DFT results

monoclinic TaPt4S10 (C2/m, No. 12), -2% (100) biaxial strain / PBE+D3(BJ) / E_strained − E_unstrained: 5.767 meV atom⁻¹ / average in-plane stress (tensile positive): -2.516 GPa
monoclinic ordered Si0.375Ge0.625 (Cm, No. 8), +0.5% (001) biaxial strain / GFN1-xTB (tight binding) / E_strained − E_unstrained: 0.456 meV atom⁻¹ / average in-plane stress (tensile positive): 0.626 GPa
rhombohedral MgZn5O6 (R3, No. 146), -1% (0001) biaxial strain / rigid-ion Morse (force field) / E_strained − E_unstrained: 1.350 meV atom⁻¹ / average in-plane stress (tensile positive): -1.881 GPa
TiNbGa2 (Pmmm), -1.5% biaxial strain in the (001) plane / SevenNet-l3i5 (machine-learned potential) / E_strained − E_unstrained: 3.368 meV atom⁻¹ / average in-plane stress (tensile positive): -2.228 GPa
rhombohedral YSc2In2N5 (R-3m, No. 166), +0.5% (11-20) biaxial strain / MACE-MPA-0 (machine-learned potential) / E_strained − E_unstrained: 0.621 meV atom⁻¹ / average in-plane stress (tensile positive): 1.547 GPa
trigonal ordered SnS1.5Se0.5 (P3m1, No. 156), -3% (11-20) biaxial strain / PBE+D3(BJ) / E_strained − E_unstrained: 11.11 meV atom⁻¹ / average in-plane stress (tensile positive): -2.629 GPa
trigonal FeNiTe2 (P-3m1, No. 164), -1.2% (11-20) biaxial strain / SevenNet-0 (machine-learned potential) / E_strained − E_unstrained: 1.984 meV atom⁻¹ / average in-plane stress (tensile positive): -1.426 GPa
orthorhombic PtNi5 (Cmmm, No. 65), +2% strain along [001], no Poisson relaxation / MACE-MPA-0 (machine-learned potential) / E_strained − E_unstrained: 4.157 meV atom⁻¹ / applied uniaxial stress (σ > 0 for tension): 5.559 GPa
Cd3HgZn2Se6 (P3m1), +1.5% biaxial strain in the (0001) plane, other dimensions held / PET-MAD-S 1.6+D3(BJ) (machine-learned potential) / E_strained − E_unstrained: 4.002 meV atom⁻¹ / average in-plane stress (tensile positive): 1.599 GPa
trigonal Cd2OS (P3m1, No. 156), +3.6% biaxial strain in (0001), no Poisson relaxation / PBEsol / E_strained − E_unstrained: 23.47 meV atom⁻¹ / average in-plane stress (tensile positive): 4.914 GPa
rhombohedral ordered MgSn0.5Ge0.5O3 (R3, No. 146), uniaxial [1-100] strain of -0.8% / rigid-ion Morse (force field) / E_strained − E_unstrained: 0.557 meV atom⁻¹ / applied uniaxial stress (σ > 0 for tension): -2.100 GPa
tetragonal TiV4Si3 (I4/mcm, No. 140), -2.4% (001) biaxial strain / LDA / E_strained − E_unstrained: 21.78 meV atom⁻¹ / average in-plane stress (tensile positive): -11.36 GPa
InAlAsSb (Pmm2), -1% biaxial strain in the (001) plane / PBE / E_strained − E_unstrained: 1.614 meV atom⁻¹ / average in-plane stress (tensile positive): -0.779 GPa
TiTaAl6 (Cmmm), -3% biaxial strain in the (001) plane, other dimensions held / EAM (force field) / E_strained − E_unstrained: 24.30 meV atom⁻¹ / average in-plane stress (tensile positive): -8.578 GPa
Ba2ZrTiO6 (P4mm), +2% biaxial strain in the (001) plane, other dimensions held / PBE / E_strained − E_unstrained: 11.67 meV atom⁻¹ / average in-plane stress (tensile positive): 6.429 GPa
beta-diantimony tetroxide (C2/c, No. 15), uniaxial [001] strain of +0.8% / PET-OMat-S (machine-learned potential) / E_strained − E_unstrained: 0.224 meV atom⁻¹ / applied uniaxial stress (σ > 0 for tension): 0.676 GPa
monoclinic ordered Hf0.25Ti0.75O2 (Pm, No. 6), -1% (001) biaxial strain / PET-OMAD-S (machine-learned potential) / E_strained − E_unstrained: 0.535 meV atom⁻¹ / average in-plane stress (tensile positive): -0.483 GPa
tetragonal SrPbTi2O6 (P4/mmm, No. 123), +1.5% (001) biaxial strain / PET-MAD-S 1.6 (machine-learned potential) / E_strained − E_unstrained: 5.637 meV atom⁻¹ / average in-plane stress (tensile positive): 4.871 GPa
trigonal MgZn2O3 (P-3m1, No. 164), +4.5% (0001) biaxial strain / SevenNet-0 (machine-learned potential) / E_strained − E_unstrained: 36.34 meV atom⁻¹ / average in-plane stress (tensile positive): 12.71 GPa
rhombohedral ordered Hg0.5Zn0.5Te (R3m, No. 160), +3.6% biaxial strain in (11-20), no Poisson relaxation / PBE / E_strained − E_unstrained: 21.30 meV atom⁻¹ / average in-plane stress (tensile positive): 2.694 GPa
monoclinic ordered MoSe1.75Te0.25 (Pm, No. 6), +4.5% biaxial strain in (001), no Poisson relaxation / SevenNet-0+D3(BJ) (machine-learned potential) / E_strained − E_unstrained: 51.57 meV atom⁻¹ / average in-plane stress (tensile positive): 8.055 GPa
carobbiite (potassium fluoride), uniaxial [111] strain of +1% / LDA / E_strained − E_unstrained: -0.061 meV atom⁻¹ / applied uniaxial stress (σ > 0 for tension): 0.373 GPa
Zn2AgBiO4 (Pmc21), +4.5% biaxial strain in the (001) plane / PBEsol (remark: doubtful) / E_strained − E_unstrained: 26.18 meV atom⁻¹
tetragonal potassium hexabromostannate (P4/mnc, No. 128), uniaxial [100] strain of -1% / MACE-MPA-0 (machine-learned potential) / E_strained − E_unstrained: 0.103 meV atom⁻¹ / applied uniaxial stress (σ > 0 for tension): -0.092 GPa
monoclinic ordered GaP0.25As0.5Sb0.25 (Pm, No. 6), -3.6% biaxial strain in (001), no Poisson relaxation / PBE / E_strained − E_unstrained: 31.88 meV atom⁻¹ / average in-plane stress (tensile positive): -6.152 GPa
Zr3Mo3Bi2 (R32), -1% biaxial strain in the (0001) plane / PBE / E_strained − E_unstrained: 2.268 meV atom⁻¹ / average in-plane stress (tensile positive): -1.859 GPa
InGa3TeSe3 (P3m1), -2.4% biaxial strain in the (0001) plane / PET-OMAD-S+D3(BJ) (machine-learned potential) / E_strained − E_unstrained: 9.535 meV atom⁻¹ / average in-plane stress (tensile positive): -2.643 GPa
triclinic SnGeSi4 (P-1, No. 2), uniaxial [010] strain of -0.5% / MACE-MPA-0 (machine-learned potential) / E_strained − E_unstrained: 0.190 meV atom⁻¹ / applied uniaxial stress (σ > 0 for tension): -0.519 GPa
orthorhombic Mg2CdZn3O6 (Pmmm, No. 47), -0.8% (001) biaxial strain / PET-OMat-S (machine-learned potential) / E_strained − E_unstrained: 1.230 meV atom⁻¹ / average in-plane stress (tensile positive): -2.319 GPa
monoclinic Ti3TaSi8 (Cm, No. 8), uniaxial [010] strain of +1.2% / SevenNet-l3i5 (machine-learned potential) / E_strained − E_unstrained: 0.973 meV atom⁻¹ / applied uniaxial stress (σ > 0 for tension): 1.803 GPa
tetragonal yttrium niobate (I-4m2, No. 119), uniaxial [110] strain of +1% / PBEsol / E_strained − E_unstrained: 0.469 meV atom⁻¹ / applied uniaxial stress (σ > 0 for tension): 1.085 GPa
rhombohedral Bi (R-3m), -0.75% biaxial strain in the (0001) plane / PET-MAD-S 1.6 (machine-learned potential) / E_strained − E_unstrained: 0.745 meV atom⁻¹ / average in-plane stress (tensile positive): -0.450 GPa